Calculated properties

compound & space group & system & theory & remark & defect formation energy [eV] \\
\hline
SnTe & P$\bar{3}$m1 & neutral F at an interstitial site, 36-atom cell, Te-rich & PET-MAD-S 1.6 (machine-learned potential) & - & -2.51 \\
TlAsTe$_2$ & R3m & neutral Tl vacancy, 28-atom cell, from the pure elements & DFT (LDA) & - & 0.69 \\
Zn$_2$Rh$_4$MgGe & P4/mmm & neutral Ge vacancy, 32-atom cell, from the pure elements & PET-OMat-S (machine-learned potential) & - & 3.59 \\
ReMo$_2$NbS$_8$ & Imm2 & neutral interstitial S, 24-atom cell, from the pure elements & vdW-DF-cx & doubtful: it includes the strain energy of another functional's geometry & 2.17 \\
Sc$_3$SeS$_2$ & Immm & neutral Sc vacancy (site 2 of 2), 30-atom cell, from the pure elements & DFT-HSE06 & doubtful: it includes the strain energy of another functional's geometry & 0.37 \\
LaTi2Rh2 & I4/mmm & neutral La-on-Ti antisite, 25-atom cell, from the pure elements & DFT-PBEsol & - & 1.41 \\
Ga$_6$InP$_3$Sb$_4$ & Cm & neutral Sb-on-Ga antisite defect (site 1 of 6), 42-atom cell, from the pure elements & OFR2 & doubtful: it includes the strain energy of another functional's geometry & 1.49 \\
Zn$_4$Mg$_6$Ba & P$\bar{6}$m2 & neutral Zn vacancy (9-fold site), 33-atom cell, from the pure elements & DFT-PBEsol & - & 0.86 \\
quadruple perovskite CdCu$_3$Fe$_4$O$_{12}$ & - & neutral Fe vacancy, 40-atom cell, from the pure elements & GAM & doubtful: it includes the strain energy of another functional's geometry & 4.76 \\
Ga$_4$InNAs$_4$ & Cm & neutral As-on-Ga antisite defect (site 4 of 4), 30-atom cell, from the pure elements & DFT-PBEsol & doubtful & 2.13 \\
YK$_2$SbS$_4$ & P2/m & neutral Sb-on-S antisite defect (next to 2 Sb and 1 Y), 32-atom cell, from the pure elements & DFT-PBEsol & - & 2.94 \\
ScAlNb2O8 & Cm & neutral O vacancy (site 3 of 8), 36-atom cell, from the pure elements & MACE-MPA-0 (machine-learned potential) & - & 5.01 \\
cubic BiK$_3$ & Fm$\bar{3}$m & neutral Bi vacancy, 32-atom cell, K-rich & r²SCAN+rVV10 & doubtful: it includes the strain energy of another functional's geometry & 1.28 \\
Sn$_3$La$_3$Ca$_2$ & P6$_3$/mcm & neutral Sn vacancy, 32-atom cell, from the pure elements & DFT-PBEsol & - & 2.90 \\
LaRu2SiAs & I4mm & neutral Si vacancy, 25-atom cell, from the pure elements & DFT-r2SCAN & - & 4.38 \\
Mo$_2$WO$_8$ & - & neutral W-on-Mo antisite defect in a sheet, 33-atom cell, from the pure elements & DFT-HSE06 & doubtful: it includes the strain energy of another functional's geometry & -0.19 \\
NaCsC$_2$ & Pbcm & neutral C vacancy (5-fold site), 32-atom cell, from the pure elements & r²SCAN+D3(BJ) & doubtful: a label or description may not fit the structure that was computed & 3.50 \\
TiZrHf$_2$S$_8$ & P3m1 & neutral S vacancy (site 8 of 8), 36-atom cell, from the pure elements & SevenNet-l3i5+D3(BJ) (machine-learned potential) & - & 3.49 \\
Al$_8$Cr & I4/mmm & neutral Al vacancy (next to 10 Al and 2 Cr), 27-atom cell, Cr-rich & MACE-MPA-0 (machine-learned potential) & - & 0.64 \\
Ca5As4P4 & C2/m & neutral Ca vacancy (site 2 of 3), 26-atom cell, from the pure elements & DFT-r2SCAN & - & 5.05 \\
TiMnO4 & P2/c & neutral Ti vacancy, 24-atom cell, from the pure elements & DFT-r2SCAN & not the ground state & 13.92 \\
InY$_2$La & I$\bar{4}$m2 & neutral In vacancy, 36-atom cell, from the pure elements & DFT-HSE06 & doubtful: it includes the strain energy of another functional's geometry & 3.16 \\
Ga$_6$V$_6$Hf & Immm & neutral vanadium vacancy (site 1 of 2), 26-atom cell, from the pure elements & DFT-r2SCAN & - & 2.29 \\
MgCdSeTe & Cc & neutral Cd vacancy, 32-atom cell, from the pure elements & PET-OMat-S (machine-learned potential) & - & 2.71 \\